At the r²SCAN+D3(BJ) level, Ti₂ZrS₃Se₃ (P3m1) shows a volume of 21.6 Å³ per atom.
At the r2SCAN level, ZnMgK₂STe₂ (Cm) shows a computed smallest direct gap of 2.678 eV.
According to BEEF-vdW, Zr4STe7 (P3m1) has a formation energy of -0.85 eV per atom.
At the PET-OMAD-S (machine-learned potential) level, GaScAg₂SSe₃ (P1) shows a formation energy of -0.70 eV per atom.
According to r2SCAN, Lu₂AgAsSe₂ (I4̄m2) has a volume of 29.9 Å³ per atom.
At the r²SCAN+SOC level, La3In2Ge (P-3m1) shows a formation energy of -0.69 eV per atom.
In the lab, unstrained ZnS0.5Te0.5 (alloy) shows a band gap of 2.36 eV. At the HSE06 level, Zn2STe (P3m1) (-1.2% biaxial strain in the (11-20) plane) shows a computed band gap of 1.17 eV.
According to r2SCAN, PtTa₅ (C2/m) has a density of states within about 0.2 eV of the Fermi level of 0.601 states/eV per atom.
At the PBEsol+D3 level, BeCaSi₂As₄ (I4̄) shows a volume of 22.3 Å³ per atom.
At the PBEsol level, AuK₂H₅ (I4mm) shows a bulk modulus of 15 GPa.
According to PBE0+SOC, CuCsSe (Cmcm) has a computed band gap of 3.41 eV.
At the r2SCAN level, ordered Sn₀.₅Ge₀.₅S₀.₅Se₀.₅ (Cm) shows a computed band gap of 0.36 eV.